First-principles data

## C1 Si6 Sn1 (No. 156), at 5 GPa
HSE06 results
electronic density of states near the Fermi level (within about 0.2 eV): 0.115 states/eV per atom

## O1 S3 Zn4 (No. 31)
r2SCAN results
lowest zone-centre optic mode frequency (negative when imaginary): 74.56 cm^-1
mean high-frequency relative permittivity: 5.272
long-wavelength index of refraction (isotropic average): 2.296

## ordered Rb0.5K0.5NaS (No. 99)
r2SCAN+D4 results
mean high-frequency relative permittivity: 3.274
long-wavelength index of refraction (isotropic average): 1.809
double refraction (n_e − n_o): 0.007

## MgMn6Se5Te2 (R3m)
HSE06 results
remark: not the ground state
maximum spin magnetic moment on a single atom: 4.644 μ_B

## Ag1 Ba1 Ge1 Zn2 (No. 107)
r2SCAN results
ρλ figure of merit for c-axis transport: 17.76 10⁻¹⁶ Ω m²

## Ca1 Ga1 H5 (No. 4), +3% biaxial strain in the (001) plane
PBEsol results
calculated band gap: 2.13 eV

## ordered Hf0.75Ti0.25C (No. 221)
LDA results
V/N: 11.5 Å^3/atom

## Ga2 S1 Se1 Te1 (No. 9)
r2SCAN results
static ε_r: 10.6

## Al2 Bi1 Sb1 Te4 (No. 10)
SCAN results
electronic density of states near the Fermi level (within about 0.2 eV): 0.455 states/eV per atom

## Cd1 Cu2 S2 Se2 Sn1 (No. 42)
r2SCAN results
calculated band gap: 0.19 eV

## As1 Bi1 Ca1 Sr1 Zn1 (No. 36)
PET-OMat-S (machine-learned potential) results
V/N: 28.7 Å^3/atom

## Sr2Ca2SiGeO8 (C2)
BLYP+D3(BJ) results
V/N: 14.6 Å^3/atom

## PtCd3 (P4/mmm)
PBEsol results
C33: 105.8 GPa
C44: 14.49 GPa
Poisson's ratio (Voigt–Reuss–Hill average): 0.402
longitudinal acoustic velocity (polycrystalline average): 3.153 km s⁻¹

## La1 O4 V1 (No. 88), at 1.5 GPa
SevenNet-0 (machine-learned potential) results
enthalpy difference with respect to the I41/amd structure: 7.010 meV atom⁻¹

## HfNiGe (P63mc)
LDA results
electronic density of states near the Fermi level (within about 0.2 eV): 0.241 states/eV per atom

## Mg2 Pt1 Si1 Sr1 (No. 107)
HSE06 results
electronic density of states near the Fermi level (within about 0.2 eV): 0.299 states/eV per atom

## Au1 Cu1 In4 Sc6 (No. 139)
r2SCAN+rVV10+SOC results
V/N: 20.7 Å^3/atom

## Co1 Se2 Ti6 (No. 189)
PBEsol+DMFT results
maximum dynamically screened moment of a d shell in the paramagnetic state: 0.178 μ_B
largest unscreened (instantaneous) d-shell local moment: 1.650 μ_B
ratio of the quasiparticle effective mass to the band mass: 1.236

## Hf1 O3 Zn1 (No. 161), on the lattice of ZnTiO3
HSE06+BSE results
n at 589 nm including e–h interaction: 2.139

## Pb1 S5 Sr4 (No. 139)
SOGGA11 results
calculated direct band gap: 1.329 eV

## Sc3Ni6ZnIn2 (Immm)
r2SCAN results
V/N: 14.5 Å^3/atom

## Ge1 Nb1 Ti1 (No. 139)
r2SCAN results
electronic density of states near the Fermi level (within about 0.2 eV): 0.581 states/eV per atom

## V6WMo (P4/mmm)
PBEsol results
calculated band gap: 0.00 eV

## Cd3 Sn1 Te4 (No. 121)
r2SCAN results
V/N: 37.9 Å^3/atom